{"compound": "Ni5Co4", "space_group": "I4/mmm", "system": "(001) face, t_film = 6.9 Å", "method": "HISS", "remark": "doubtful: the run may have ended in a false, metastable or unconverged electronic or spin state", "magnetic moment [μB per atom]": 1.4}
{"compound": "In2Co", "space_group": "Fddd", "system": "(010) face, t_film = 9.4 Å", "method": "WC", "magnetic moment [μB per atom]": 0.2}